Crystal	Space group	Functional	Result
AlB2N3	Imm2	HSE06 hybrid DFT	calculated energy gap 4.49 eV
KAgMgS2	P2/c	r2SCAN meta-GGA	volume per atom 25.5 Å3/atom